Task: estimate the WC result for hexagonal NdAuAl [P$\bar{6}$2m, No. 189] (remark: doubtful).
Answer: DOS near E$_F$ (about ±0.2 eV) 5.027 states/eV per atom

Q: What does PBEsol give for orthorhombic CoNiFeCu [Pmm2, No. 25]?
A: The longest Cu–X distance (X = first-shell neighbor) is 2.511 Å.

Task: estimate the EAM (force field) result for monoclinic Ni$_3$Ag$_7$ [C2/m, No. 12].
Answer: atomic volume 16 Å^3/atom

Task: estimate the r²SCAN result for TaHf7 [I4/mmm] (on the lattice of TaNb7).
Answer: DOS near E$_F$ (about ±0.2 eV) 1.312 states/eV per atom

Task: estimate the PBEsol result for monoclinic Hf$_2$TiPd$_4$P$_4$ [Pm, No. 6].
Answer: atomic volume 16 Å^3/atom

Q: What does PBEsol give for tetragonal potassium trifluoromanganate [I4/mcm, No. 140] (+3% uniaxial strain parallel to [001]) (remark: not the ground state)?
A: The ⟨ε$_⊥$⟩ is -1.028 %.

Q: What does HSE06 give for orthorhombic MnFe$_8$Pt$_3$ [Pmmm, No. 47] (remark: not the ground state; doubtful: it relaxed to a cell whose proportions differ from the given one's by over 8%)?
A: The enthalpy of formation is -0.3 eV atom⁻¹.

Q: What does HSE06 give for trigonal CrMo$_3$C$_2$N$_2$ [P3m1, No. 156] (remark: without LO-TO splitting)?
A: The highest phonon wavenumber at q = 0 (without LO–TO splitting) is 736 1/cm.

Q: What does LDA give for cubic WCu$_7$ [Fm$\bar{3}$m, No. 225] (cell parameters taken from WRh$_7$)?
A: The spin polarization P close to the Fermi level is -14.64 %.

Q: What does LDA give for trigonal HgB$_2$C$_8$N$_8$ [P$\bar{3}$m1, No. 164] (external pressure of 1.5 GPa) (remark: doubtful)?
A: The direction-averaged hole mass m$_h$ (harmonic mean) is 5.233 m0.

Q: What does HSE06+D3 give for monoclinic C$_8$H$_{10}$ [P2$_1$/c, No. 14]?
A: The conduction-band effective mass is 2.06 m0.

Task: estimate the vdW-DF2 result for BiSbTe [Pnma].
Answer: atomic volume 40 Å^3/atom

Q: What does MACE-MPA-0 (machine-learned potential) give for tetragonal U$_2$RuC$_2$ [I4/mmm, No. 139]?
A: The bulk modulus B$_0$ is 186 GPa.

Q: What does HSE06 give for Ti5Co2 [C2/c] (-2% uniaxial strain along [010])?
A: The calculated E$_{gap}$ is 0.0 eV.

Q: What does rev-vdW-DF2 give for orthorhombic Zr$_4$NiPd$_3$P$_4$ [Fmm2, No. 42]?
A: The DOS near E$_F$ (about ±0.4 eV) is 0.562 states/eV per atom.

Q: What does r²SCAN give for orthorhombic Co$_2$Zn$_2$CdSn [Amm2, No. 38]?
A: The atomic volume is 17 Å^3/atom.

Task: estimate the PET-OMat-S (machine-learned potential) result for Hf2NbGa [Cmcm].
Answer: atomic volume 19 Å^3/atom

Q: What does CHGNet 0.3.0 (machine-learned potential) give for orthorhombic BaV$_4$O$_9$ [Pmmn, No. 59] (remark: without LO-TO splitting)?
A: The highest phonon wavenumber at q = 0 (without LO–TO splitting) is 791 1/cm.

Task: estimate the PBEsol result for YAuO2 [P63/mmc] (+3% uniaxial strain along [11-20]).
Answer: conduction-band effective mass 0.42 m0

Q: What does PBE0-1/3 give for monoclinic Cd$_6$S$_2$Se$_3$Te [Cm, No. 8] (under biaxial strain of -0.8% in the (001) plane)?
A: The calculated E$_{gap}$ is 2.4 eV.

Q: What does PBEsol give for hexagonal NbW$_4$CrN$_6$ [P$\bar{6}$m2, No. 187] (↑↓↑↓ spin stacking of (10$\bar{1}$0) planes)?
A: The atomic volume is 10 Å^3/atom.

Task: estimate the HSE12 result for FeCo4Ni8 [C2/m] (at 6 GPa).
Answer: DOS near E$_F$ (about ±0.4 eV) 0.284 states/eV per atom, spin polarization P close to the Fermi level -32.94 % and highest spin magnetic moment among all atomic sites 3.365 Bohr magnetons

Q: What does PBEsol give for CuCd2InSe4 [Cm]?
A: The enthalpy of formation is -0.5 eV atom⁻¹.

Q: What does PBEsol give for LiLa2AuO2Te2 [P-4m2]?
A: The elastic stiffness c13 is 47.88 GPa, the elastic stiffness c33 is 77.30 GPa, the elastic stiffness c44 is 29.58 GPa, the Poisson's ratio from the Hill-averaged bulk and shear moduli is 0.294, the polycrystalline P-wave velocity is 3.806 km s⁻¹ and the polycrystalline transverse sound velocity is 2.057 km s⁻¹.

Q: What does PBEsol give for orthorhombic Ca$_3$Mg [Cmcm, No. 63]?
A: The calculated E$_{gap}$ is 0.0 eV.

Task: estimate the HSE03 result for orthorhombic CHN [Imm2].
Answer: conduction-band effective mass 0.94 m0

Q: What does PBEsol give for orthorhombic Mg$_3$MnO$_4$ [Cmmm, No. 65] (remark: doubtful)?
A: The direction-averaged hole mass m$_h$ (harmonic mean) is 2.781 m0.

Q: What does r²SCAN give for orthorhombic Au$_3$AgIn$_3$Sn$_2$ [C222$_1$, No. 20]?
A: The atomic volume is 23 Å^3/atom.

Q: What does MACE-MPA-0 (machine-learned potential) give for orthorhombic VRhCoIr [Pmmm, No. 47]?
A: The atomic volume is 13 Å^3/atom.

Task: estimate the OFR2 result for V3Cr3Ge2 [R32] (-1.6% biaxial strain in the (0001) plane).
Answer: calculated E$_{gap}$ 0.0 eV

Q: What does r²SCAN give for Mn4Pt2CuAg [C222] (+1% biaxial strain in the (001) plane)?
A: The magnetic moment is 0.0 Bohr magnetons per atom.

Q: What does MACE-MPA-0 (machine-learned potential) give for tetragonal Ti$_2$Ru$_4$Ni$_2$B [I4/mmm, No. 139]?
A: The elastic stiffness c44 is 75.14 GPa, the Poisson's ratio from the Hill-averaged bulk and shear moduli is 0.344, the polycrystalline P-wave velocity is 5.990 km s⁻¹, the polycrystalline transverse sound velocity is 2.922 km s⁻¹ and the Debye temperature from elastic constants is 416.7 K.